First-principles data

crystal  space group  system  method  remark  isotropic ⁶⁷Zn hyperfine coupling a [MHz]  axial ⁶⁷Zn hyperfine coupling b (A∥ = a + 2b) [MHz]
wurtzite ZnO  No. 186  O monovacancy neighboring a Cu dopant on a Zn site, charge +2, spin 1/2, about Cs symmetry, nucleus: Zn with 4 O at 1.95 to 1.97 Å, 3.33 Å from the atom with the most spin, mean of 2 alike  DD-PBE0 on HSE06 geometries  the isotropic part lacks core polarization  -1.45  0.26
InGaZnO4  No. 10  Zn monovacancy, Ga and Zn ordered in rows, charge +1, spin 1/2, about C1 symmetry, nucleus: Zn with 5 O at 1.95 to 2.21 Å, 2.87 Å from the atom with the most spin  PBEsol on HSE06 geometries  the state is in doubt; the isotropic part lacks core polarization  0.41  1.85